DFT results

formula	space group	method	remark	calculated electronic band gap [eV]
orthorhombic S1 Se1 Tl2	Fmmm, orthorhombic	DFT-HSE06	-	0.92
monoclinic Ag2 Hg1 Se2 Sn1 Te2	C2, monoclinic	DFT-HSE06	-	0.45
GdV2O4	I41/amd	DFT-HSE06	-	0.00
scheelite-type NaSmMo$_{2}$O$_{8}$	I$\bar{4}$, tetragonal	DFT-HSE06	4f levels left out	4.92
Sr14Nb6O29	P1	r2SCAN+rVV10	-	3.81
rhombohedral N2 Ti1 V1	R$\bar{3}$m, rhombohedral	DFT-PBEsol	-	0.00
cubic In1 Rh1 Sm4	F$\bar{4}$3m, cubic	DFT-r2SCAN	4f levels left out	0.00
hexagonal Be1 Dy1 Fe4	P6/mmm, hexagonal	DFT-r2SCAN	4f levels left out	0.00